formula; case; method; remark; core-level N 1s binding-energy shift (relative to N bonded to 2 C and Si in gaseous SiH2(NMe2)2) [eV]
hydroxylated monoclinic HfO2(-111), with 2.3 terminal OH and 2.3 bridging OH per nm²; N atom (bonded to 2 C and Si) of intact adsorbed SiH2(NMe2)2, coverage 0.76 per nm²; HSE06 ΔSCF on r2SCAN+rVV10 geometries; "not checked against measurements; a bond of the surface opens"; -0.69